Calculated properties

PBEsol predicts that tetragonal CrRh intermetallic (#123) (remark: doubtful: a missing or small moment may come from starting with too little spin, or none) has a formation energy of -0.05 eV/atom.